First-principles data

| Formula | Case | Functional | Remark | Result |
|---|---|---|---|---|
| CH₃CH(CH₂)CH₃ dissociation step Al(CH₃CH(CH₂)CH₃)3* → Al(CH₃CH(CH₂)CH₃)2* + CH₃CH(CH₂)CH₃* on Al/Sc-terminated Al₃Sc(111), Cl precoverage 6.9 nm⁻² | surface cell area 2.03 nm² | RPBE//rev-vdW-DF2 | the layer rearranges into a higher form than its reference, and a lower one may exist; any barrier to entering the layer is left out | TS energy vs. gas-phase reactant 1.75 eV |
| reaction Zr(CH3O)(MeCp)2(CH3)* → Zr(cyclo[C(CH2)CHCHCHCH])(CH3O)(MeCp)(CH3)* + H* on Al-terminated D023-ZrAl3(110) | - | RPBE//rev-vdW-DF2 | - | TS energy vs. gas-phase reactant 1.97 eV |
| the reaction IrCl(CO)3* → Ir(CO)3* + Cl* on Si-terminated IrSi(011) (axes b < a < c) precovered with 10.2 H per nm² | 1.57 nm² cell | RPBE//rev-vdW-DF2 | the layer rearranges into a higher form than its reference, and a lower one may exist; any barrier to entering the layer is left out | TS energy vs. gas-phase reactant 0.29 eV |
| the reaction MoCp(CO)2(NO)* → Mo(cyclo[CCHCHCHCH])(CO)2(NO)* + H* on Mo(321) precovered with 1.8 (Cp) per nm² | 1.67 nm² cell | rev-vdW-DF2 | this method missed its lab check on clean surfaces' barriers | TS energy vs. gas-phase reactant -4.72 eV; TS energy shift, covered minus clean surface, gas-referenced 0.41 eV |